the gas-phase ion-pair formation e⁻ + Sc(vinyl)Cl2 → ScCl2⁺ + C2H3⁻ + e⁻ was studied in PBE0-D3(BJ)//ωB97X-D3(BJ) (remark: not checked against measurements), where its thermochemical threshold energy at 0 K equals 10.01 eV.
Within B2GP-PLYP-D3(BJ)//ωB97X-D3(BJ), the production of SiH3O⁻ plus ZnCl by dissociative attachment of a free electron to vapor-phase ZnCl(OSiH3) (remark: not checked against measurements) is found to have a thermochemical threshold energy at 0 K of 1.23 eV.
Within CCSD(T)//ωB97X-D3(BJ), the gas-phase dissociative electron attachment e⁻ + N2H → NH⁻ + N (parent molecule: diazenyl radical) (remark: not checked against measurements; the neutral has a lower form) is found to have a thermochemical threshold energy at 0 K of 5.53 eV.
Within B2GP-PLYP-D3(BJ)//ωB97X-D3(BJ), the appearance of H⁺ from gaseous ZrH2Cl2 under electron impact (co-products: ZrHCl2 + 2 e⁻) (remark: not checked against measurements) is found to have a thermochemical threshold energy at 0 K of 16.50 eV.
the gas-phase dissociative electron attachment e⁻ + SiMe3(OtBu) → SiMe2(OtBu) + CH3⁻ was studied in PBE0-D3(BJ)//ωB97X-D3(BJ) (remark: not checked against measurements), where its thermochemical threshold energy at 0 K equals 3.86 eV.
the gas-phase electron-impact dissociative ionization RhF(OH) + e⁻ → OH⁺ + RhF + 2e⁻ was studied in CCSD(T)//ωB97X-D3(BJ) (remark: not checked against measurements), where its thermochemical threshold energy at 0 K equals 16.42 eV.
the gas-phase electron-impact dissociative ionization GeH3(CF3) + e⁻ → CF3⁺ + GeH3 + 2e⁻ was studied in ωB97M-V//ωB97X-D3(BJ) (remark: not checked against measurements), where its thermochemical threshold energy at 0 K equals 12.22 eV.
the appearance of Cl⁺ from gaseous AlCl2(OH2) under electron impact (co-products: AlCl(OH2) + 2 e⁻) was studied in CCSD(T)//ωB97X-D3(BJ) (remark: not checked against measurements), where its thermochemical threshold energy at 0 K equals 16.40 eV.
Within B2GP-PLYP-D3(BJ)//ωB97X-D3(BJ), the gas-phase ion-pair formation e⁻ + WCp(CO)2(NO) → WCp(CO)2⁺ + NO⁻ + e⁻ (remark: not checked against measurements; a ground state's spin is unsure; spin-contaminated) is found to have a thermochemical threshold energy at 0 K of 11.45 eV.
the gas-phase dissociative ionization e⁻ + Hacac → acac + H⁺ + 2 e⁻ (parent molecule: acetylacetone (enol), acac: the neutral radical of the acetylacetonato ligand) was studied in B2GP-PLYP-D3(BJ)//ωB97X-D3(BJ) (remark: this method's mean absolute error is over its lab check's limit), where its thermochemical threshold energy at 0 K equals 17.63 eV.
Within ωB97M-V//ωB97X-D3(BJ), the gas-phase dissociative ionization e⁻ + TaCl(OMe) → TaCl + OCH3⁺ (rearranged) + 2 e⁻ (remark: not checked against measurements; a ground state's spin is unsure; spin-contaminated) is found to have a thermochemical threshold energy at 0 K of 12.53 eV.
the gas-phase dissociative electron attachment e⁻ + TeMe(NHMe) → Te(NHMe) + CH3⁻ was studied in B2GP-PLYP-D3(BJ)//ωB97X-D3(BJ) (remark: not checked against measurements), where its thermochemical threshold energy at 0 K equals 2.10 eV.
the gas-phase electron-impact dissociative ionization InCl2(PH3) + e⁻ → PH3⁺ + InCl2 + 2e⁻ was studied in CCSD(T)//ωB97X-D3(BJ) (remark: not checked against measurements), where its thermochemical threshold energy at 0 K equals 10.24 eV.
the gas-phase dissociative electron attachment e⁻ + SnMe3Br → SnMe3 + Br⁻ was studied in B2GP-PLYP-D3(BJ)//ωB97X-D3(BJ) (remark: not checked against measurements), where its thermochemical threshold energy at 0 K equals 0.48 eV.
the gas-phase dissociative ionization e⁻ + SiMe2(nPr) → SiMe(nPr)⁺ + CH3 + 2 e⁻ was studied in CCSD(T)//ωB97X-D3(BJ) (remark: not checked against measurements), where its thermochemical threshold energy at 0 K equals 10.21 eV.
Within PBE0-D3(BJ)//ωB97X-D3(BJ), the gas-phase dissociative ionization e⁻ + TaCl2(NMe2) → TaCl2 + NMe2⁺ + 2 e⁻ (remark: not checked against measurements; a ground state's spin is unsure; the ion is taken intact, though it has a lower isomer) is found to have a thermochemical threshold energy at 0 K of 12.57 eV.
the gas-phase dissociative ionization e⁻ + ZrCp(NH2) → ZrCp⁺ + NH2 + 2 e⁻ was studied in PBE0-D3(BJ)//ωB97X-D3(BJ) (remark: not checked against measurements), where its thermochemical threshold energy at 0 K equals 9.70 eV.
the loss of F⁻ from AlF2Br on gas-phase electron attachment to leave neutral AlFBr was studied in B2GP-PLYP-D3(BJ)//ωB97X-D3(BJ) (remark: not checked against measurements), where its thermochemical threshold energy at 0 K equals 3.18 eV.
Within ωB97M-V//ωB97X-D3(BJ), the gas-phase dipolar dissociation e⁻ + HC3N → NCC⁻ + CH⁺ + e⁻ (parent molecule: cyanoacetylene) (remark: not checked against measurements) is found to have a thermochemical threshold energy at 0 K of 16.98 eV.
the formation of the TiOBr⁺/Br⁻ ion pair in electron collisions with free TiOBr2 molecules was studied in PBE0-D3(BJ)//ωB97X-D3(BJ) (remark: not checked against measurements), where its thermochemical threshold energy at 0 K equals 8.58 eV.
the gas-phase dissociative ionization e⁻ + GeMe2(vinyl) → GeMe2 + C2H3⁺ + 2 e⁻ was studied in B2GP-PLYP-D3(BJ)//ωB97X-D3(BJ) (remark: not checked against measurements; a structure keeps a stray imaginary mode), where its thermochemical threshold energy at 0 K equals 11.08 eV.
Within CCSD(T)//ωB97X-D3(BJ), the formation of the MgI⁺/Cl⁻ ion pair in electron collisions with free MgClI molecules (remark: not checked against measurements) is found to have a thermochemical threshold energy at 0 K of 8.61 eV.
Within B2GP-PLYP-D3(BJ)//ωB97X-D3(BJ), the gas-phase dissociative ionization e⁻ + TiCpCl2 → TiCpCl + Cl⁺ + 2 e⁻ (remark: not checked against measurements) is found to have a thermochemical threshold energy at 0 K of 17.38 eV.
Within r2SCAN-D4//ωB97X-D3(BJ), the gas-phase dissociative ionization e⁻ + TeCl(NMe2) → TeCl + NMe2⁺ + 2 e⁻ (remark: not checked against measurements; a ground state's spin is unsure; the ion is taken intact, though it has a lower isomer) is found to have a thermochemical threshold energy at 0 K of 10.40 eV.
Within PBE0-D3(BJ)//ωB97X-D3(BJ), the gas-phase dissociative ionization e⁻ + SiH2(iBu) → SiH2⁺ + iBu + 2 e⁻ (remark: not checked against measurements) is found to have a thermochemical threshold energy at 0 K of 11.71 eV.
Within ωB97M-V//ωB97X-D3(BJ), the gas-phase reaction e + ZnI → I⁺ + Zn + 2e (remark: not checked against measurements) is found to have a thermochemical threshold energy at 0 K of 11.30 eV.
Within B2GP-PLYP-D3(BJ)//ωB97X-D3(BJ), the gas-phase dissociative ionization e⁻ + PS2 → PS⁺ + S + 2 e⁻ (remark: not checked against measurements) is found to have a thermochemical threshold energy at 0 K of 11.04 eV.
the formation of the HfH⁺/F⁻ ion pair in electron collisions with free HfHF molecules was studied in B2GP-PLYP-D3(BJ)//ωB97X-D3(BJ) (remark: not checked against measurements), where its thermochemical threshold energy at 0 K equals 10.16 eV.
the gas-phase electron-impact dissociative ionization W(CO)4(N2) + e⁻ → CO⁺ + W(CO)3(N2) + 2e⁻ was studied in r2SCAN-D4//ωB97X-D3(BJ) (remark: not checked against measurements), where its thermochemical threshold energy at 0 K equals 15.88 eV.
the appearance of Br⁺ from gaseous PClBr2 under electron impact (co-products: PClBr + 2 e⁻) was studied in PBE0-D3(BJ)//ωB97X-D3(BJ) (remark: not checked against measurements), where its thermochemical threshold energy at 0 K equals 14.34 eV.
the gas-phase dissociative ionization e⁻ + AlMe2Br → AlMeBr⁺ + CH3 + 2 e⁻ was studied in r2SCAN-D4//ωB97X-D3(BJ) (remark: not checked against measurements), where its thermochemical threshold energy at 0 K equals 10.19 eV.
the gas-phase dissociative electron attachment e⁻ + AlMe2(NH3) → AlMe(NH3) + CH3⁻ was studied in CCSD(T)//ωB97X-D3(BJ) (remark: not checked against measurements), where its thermochemical threshold energy at 0 K equals 2.22 eV.